First-principles data

| Compound | Space group | Case | Functional | Calculated smallest direct gap [eV] |
|---|---|---|---|---|
| tetragonal NbTaO5 | I4mm | - | HSE06@PBE | 3.145 |
| rhombohedral BiCoO3 (bismuth cobaltite) | R3c | - | r2SCAN | 0.891 |
| CaSc2Si2O8 | P-3c1 | -2.4% biaxial strain in the (0001) plane, other dimensions held | HSE06 | 6.477 |
| rhombohedral GaInS2 | R3m | ε_biax = +2% in the (0001) plane, all other strains zero | PBE+D3(BJ) | 0.650 |